Computed values

According to DFT-r2SCAN, a sulfur atom occupying an antimony lattice site (S$_\text{Sb}$) in ordered AlSb$_{0.125}$As$_{0.875}$ (space group No. 216) (chemically ordered alloy) has a Bader charge of the S atom in charge state +1 of -1.68 e.